{"formula": "tetragonal Mg2ZnO3", "sg": "I4/mmm", "case": "-0.8% biaxial strain parallel to (001)", "xc": "PBE0@PBE", "computed band gap Eg [eV]": 5.1}
{"formula": "IrPtNi2Si4", "sg": "Pm", "xc": "PET-OMat-S (machine-learned potential)", "volume [A^3/atom]": 14}
{"formula": "orthorhombic RuPtPdNi", "sg": "Pmmm", "xc": "PET-OMat-S (machine-learned potential)", "volume [A^3/atom]": 14}
{"formula": "orthorhombic BaSiO3", "sg": "Amm2", "case": "-1% biaxial strain parallel to (001)", "xc": "PBE0@PBE", "computed band gap Eg [eV]": 5.9}